Within r2SCAN+rVV10, the reaction GeCl3* + H* → GeCl2* + HCl(g) (elimination from an adsorbed fragment; the group's Cl leaves with the other site's H) at two bonded surface atoms (Ge-GeCl3 and Ge-H) on otherwise H-terminated Ge(110) (cell cross-section 1.36 nm² parallel to the surface) is found to have a transition-state interatomic distance of the Cl–H bond made in the reaction of 1.36 Å, a TS bond length of the Ge–Cl bond that is cleaved of 3.06 Å, a TS bond length of the Ge–H bond that is cleaved of 2.14 Å and a lower bound on the magnitude of the imaginary frequency at the transition state of 72 1/cm.